## tetragonal ordered PbS0.5Se0.5 [P4/nmm]
rev-vdW-DF2 results
density: 7.808 g/cm³
mean distance to the nearest neighbour: 2.989 Å
lattice constant a: 4.287 Å
lattice constant c: 12.16 Å
mean distance from the Pb site to its 3 nearest neighbours: 3.015 Å

## tetragonal Pb2TiTaO6 [P4/mmm]
PBEsol results
density: 9.667 g/cm³
mean distance to the nearest neighbour: 2.134 Å
lattice constant a: 3.988 Å
lattice constant c: 7.983 Å
mean distance from the Pb site to its 12 nearest neighbours: 2.825 Å

## trigonal W3PtS2Se6 [P3m1]
PBE+D3(BJ) results
density: 9.186 g/cm³
mean distance to the nearest neighbour: 2.502 Å
lattice constant a: 3.263 Å
lattice constant c: 25.19 Å
mean distance from the Pt site to its 6 nearest neighbours: 2.554 Å

## orthorhombic SbB6N7 [Fmm2]
r2SCAN+D3(BJ) results
density: 3.338 g/cm³
mean distance to the nearest neighbour: 1.484 Å
lattice constant a: 6.582 Å
lattice constant b: 19.21 Å
lattice constant c: 4.480 Å
mean distance from the Sb site to its 3 nearest neighbours: 2.058 Å

## tetragonal disodium sulfide [P42/mnm]
r2SCAN+D3(BJ) results
remark: doubtful
density: 1.634 g/cm³
observed: Na2S (Fm-3m): density = 1.856 g/cm³ (293 K)

## trigonal InAuSb2 [P3m1]
PBEsol results
density: 7.439 g/cm³
mean distance to the nearest neighbour: 2.694 Å
lattice constant a: 4.283 Å
lattice constant c: 7.802 Å
mean distance from the Au site to its 4 nearest neighbours: 2.666 Å

## tetragonal Ba2ScNbO6 [P4/mmm]
PBEsol results
density: 6.123 g/cm³
mean distance to the nearest neighbour: 2.162 Å
lattice constant a: 4.089 Å
lattice constant c: 8.249 Å
mean distance from the Ba site to its 12 nearest neighbours: 2.906 Å

## rhombohedral TiCu [R-3m]
PBEsol results
density: 6.687 g/cm³
mean distance to the nearest neighbour: 2.660 Å
lattice constant a: 2.660 Å
lattice constant c: 13.55 Å
mean distance from the Ti site to its 12 nearest neighbours: 2.695 Å
observed: TiCu (amorphous): density = 6.25 g/cm³

## trigonal TiHf2S6 [P-3m1]
PBE+D3(BJ) results
density: 5.401 g/cm³
mean distance to the nearest neighbour: 2.497 Å
lattice constant a: 3.530 Å
lattice constant c: 17.02 Å
mean distance from the Hf site to its 6 nearest neighbours: 2.522 Å

## hexagonal KCdSb [P63mc]
PBEsol results
density: 3.943 g/cm³
mean distance to the nearest neighbour: 3.020 Å
lattice constant a: 4.795 Å
lattice constant c: 11.56 Å
mean distance from the Cd site to its 3 nearest neighbours: 2.782 Å

## orthorhombic Li2FeO2 [Immm]
PBEsol results
density: 3.616 g/cm³
mean distance to the nearest neighbour: 1.917 Å
lattice constant a: 2.729 Å
lattice constant b: 3.861 Å
lattice constant c: 8.866 Å
mean distance from the Fe site to its 4 nearest neighbours: 1.877 Å

## monoclinic CdPtGe2O4 [Cm]
rev-vdW-DF2 results
density: 8.008 g/cm³
mean distance to the nearest neighbour: 1.971 Å
lattice constant a: 5.136 Å
lattice constant b: 4.245 Å
lattice constant c: 9.832 Å
β of the conventional cell: 90.71 °